First-principles data

Compound & Case & Theory & Remark & Result \\
\hline
MoO2Cl2(a) → MoOCl2(a) + O(a) on the Mo(110) surface with a preadsorbed boron density of 23.2 atoms/nm² & 1.12 nm² of surface per periodic cell & r2SCAN+rVV10//rev-vdW-DF2 & the same calculation in rev-vdW-DF2 missed its lab check on clean surfaces' barriers & ETS − EIS, with the adsorbed reactant as initial state 0.44 eV; transition-state energy referenced to the vapour-phase reactant -1.48 eV; ΔEa,app (covered − clean), with gas-phase reference states 3.73 eV \\
AlO* + * → Al* + O* on Ru(0001), with * a surface site & - & rev-vdW-DF2 & this method missed its lab check & ETS − EIS, with the adsorbed reactant as initial state 0.37 eV \\